- Ta2Nb5VN8 [P3m1], under 12 GPa pressure: DFT (PBE) density of states within about 0.4 eV of the Fermi level 0.372 states/eV per atom
- AuGaTe2 [I4/mcm]: DFT (PBEsol) density of states within about 0.4 eV of the Fermi level 0.292 states/eV per atom